## LaRuGe in P4/nmm, No. 129
DFT-HSE06 results
theoretical VBM–CBM gap: 0.00 eV

## Ta2WMo6 in C2/m, No. 12
DFT-r2SCAN results
enthalpy of formation: -0.10 eV/atom